Crystal  Symmetry  System  Method  Remark  Result
VSnS3Se  Pm  -  rev-vdW-DF2  -  density of states within about 0.2 eV of the Fermi level 0.431 states/eV per atom; spin polarisation near the Fermi level 41.31 %; largest spin moment on one atom 0.653 μB
C$_{16}$H$_{20}$S$_{2}$  P$\bar{1}$  at 2 gigapascals  r²SCAN+D3(BJ)  without LO-TO splitting  highest zone-center phonon frequency 3217 cm-1
Ni$_{8}$N  Fm$\bar{3}$m  uniaxial strain ε = +1.5% along [001]  DFT (LDA)  -  net magnetic moment 0.23 μB/atom
InScB$_{2}$N$_{4}$  P3m1  -  DFT-PBEsol  -  mean electron effective mass 0.41 m_e
C$_{10}$H$_{2}$Cl$_{2}$O$_{2}$S$_{2}$  P2$_{1}$/c  at 2 gigapascals  r²SCAN+D3(BJ)  -  computed smallest direct gap 0.626 eV
IrCu$_{8}$  I4/mmm  -  SevenNet-l3i5 (machine-learned potential)  -  shear modulus (Hill average) 41.34 GPa; Young's modulus (Hill average) 114.4 GPa; elastic constant C11 251.3 GPa; elastic constant C12 98.20 GPa; elastic constant C13 147.0 GPa; elastic constant C33 188.8 GPa
MgTiVO$_{4}$  Cm  -  EV93  not the ground state  net magnetic moment 0.34 μB/atom
Ir$_{6}$Zn$_{3}$Al$_{2}$Ga  Cmmm  -  DFT-HSE06  -  formation energy -0.68 eV/atom
MgZrIrAl  F$\bar{4}$3m  -  DFT (LDA)  -  bulk modulus 160 GPa
MnInAsSe  R3m  -  DFT-r2SCAN  not the ground state  density 4.944 g/cm³; mean distance to the nearest neighbour 2.574 Å; lattice constant a 4.263 Å; lattice constant c 20.72 Å; mean distance from the Mn site to its 4 nearest neighbours 2.578 Å
TaNbAu8Ag2  P4/mmm  -  DFT-PBEsol  -  density of states within about 0.4 eV of the Fermi level 0.464 states/eV per atom
GeSnSTe  R3m  -  DFT-r2SCAN  -  formation energy -0.21 eV/atom